Calculated properties

β-Si3N4(0001) with 6.0 NH2 and 6.0 NH per nm², reaction Cr(CO)6 → Cr(CO)5* + CO (neutral ligand's displacement), 1.50 nm² cell
functional: transition-state theory on rev-vdW-DF2//r2SCAN+rVV10
remark: not checked against measurements
log10 of the rate of crossing the barrier in s⁻¹ (from the gas at 1 Torr, per free site, 100 °C): -15.7
log10 of the rate of crossing the barrier in s⁻¹ (from the gas at 1 Torr, per free site, 200 °C): -12.0
log10 of the rate of crossing the barrier in s⁻¹ (from the gas at 1 Torr, per free site, 300 °C): -9.6
log10 of the rate of crossing the barrier in s⁻¹ (from the gas at 1 Torr, per free site, 400 °C): -7.8
log10 of the rate constant of crossing the barrier in s⁻¹ (from the adsorbed state, 100 °C): -7.9
log10 of the rate constant of crossing the barrier in s⁻¹ (from the adsorbed state, 200 °C): -3.5